LAK on r²SCAN geometries run on a-InGaZnO (In:Ga:Zn = 10:1:1), In atom (bonded to 6 O at 2.14 to 2.39 Å), pristine, quenched model 5 (remark: such values missed their lab check, which had only other elements; a learned potential made the glass) finished: ¹¹⁵In quadrupolar coupling constant C_Q = -113 MHz
r2SCAN run on a-InZnO (In:Zn = 5:1), In atom (bonded to 5 O and 1 H; to 6 O without the defect; 2.05 Å from the defect) at an O vacancy holding two H (charge 0; as two H on metals; the missing O was bonded to 3 In; nearest metals In at 2.0 Å, In at 2.1 Å, In at 2.2 Å, In at 3.3 Å and Zn at 3.3 Å) (remark: such values missed their lab check, which had only other elements; a learned potential made the glass) finished: ¹¹⁵In quadrupolar coupling constant C_Q = -168 MHz, electric field gradient asymmetry parameter = 0.49
LAK on r²SCAN geometries run on a-InGaO (In:Ga = 3:1), In atom (bonded to 6 O; 3.93 Å from the defect) at interstitial H (charge -1; as H on metal; nearest metals Ga at 1.6 Å, In at 2.3 Å, In at 3.0 Å, Ga at 3.4 Å and In at 3.5 Å) (remark: such values missed their lab check, which had only other elements; a learned potential made the glass; usually not the lowest form at this charge; includes a lasting rearrangement of the glass) finished: ¹¹⁵In quadrupolar coupling constant C_Q = 200 MHz
LAK on r²SCAN geometries run on a-InGaZnO (In:Ga:Zn = 3:2:1), In atom (with a share of the trapped electrons; neighbours O at 2.08, 2.13 and 2.18 Å; nearest metal In at 2.92 Å; 1.67 Å from the defect) at an O vacancy (charge 0; the missing O was bonded to 4 In; nearest metals In at 1.7 Å, In at 2.1 Å, In at 2.1 Å, In at 2.3 Å and Ga at 3.3 Å) (remark: such values missed their lab check, which had only other elements; a learned potential made the glass) finished: ¹¹⁵In quadrupolar coupling constant C_Q = -227 MHz, electric field gradient asymmetry parameter = 0.54
HSE06 on r²SCAN geometries run on a-InZnO (In:Zn = 1:3), In atom (with a share of the trapped electrons; neighbours O at 2.12, 2.18, 2.28 and 2.30 Å; nearest metal Zn at 2.86 Å; 1.71 Å from the defect) at an O vacancy with one H 2.4 Å away (charge -1; as H on metal; the missing O was bonded to 1 In and 3 Zn; the metals nearest to the vacant site are In at 1.7 Å, Zn at 1.8 Å, Zn at 2.0 Å, Zn at 2.3 Å and In at 3.3 Å) (remark: such values missed their lab check, which had only other elements; a learned potential made the glass; it may ionize in a larger cell; metals trap two of the electrons, and in HSE06 such forms are almost never as stable as charge +1) finished: ¹¹⁵In quadrupolar coupling constant C_Q = -278 MHz, electric field gradient asymmetry parameter = 0.86
HSE06 on r²SCAN geometries run on amorphous In-Ga-Zn oxide (In:Ga:Zn = 3:1:1), In atom (bonded to 6 O; 3.51 Å from the defect) at an O vacancy (charge 0; the missing O was bonded to 3 In and 1 Zn; nearest metals In at 2.0 Å, In at 2.1 Å, Zn at 2.5 Å, In at 2.7 Å and Zn at 2.9 Å) (remark: such values missed their lab check, which had only other elements; a learned potential made the glass; it may ionize in a larger cell) finished: ¹¹⁵In quadrupolar coupling constant C_Q = -127 MHz
LAK on r²SCAN geometries run on amorphous In-Ga-Zn oxide (In:Ga:Zn = 2:1:2), In atom (bonded to 5 O; 3.76 Å from the defect) at an O vacancy (charge 0; the missing O was bonded to 1 In, 1 Ga and 1 Zn; nearest metals Ga at 1.6 Å, In at 1.6 Å, Zn at 2.0 Å, In at 3.3 Å and Zn at 3.4 Å) (remark: such values missed their lab check, which had only other elements; a learned potential made the glass) finished: ¹¹⁵In quadrupolar coupling constant C_Q = -152 MHz
LAK on r²SCAN geometries run on a-InGaO (In:Ga = 2:1), In atom (bonded to 4 O at 2.05 to 2.08 Å), pristine, quenched model 6 (remark: such values missed their lab check, which had only other elements; a learned potential made the glass) finished: ¹¹⁵In quadrupolar coupling constant C_Q = 153 MHz